r²SCAN predicts that NdOH (P2₁/m) has a volume per atom of 13 Å^3/atom.

r2SCAN+rVV10 predicts that MgSiAsP (Pmc2₁) has a volume per atom of 22 Å^3/atom.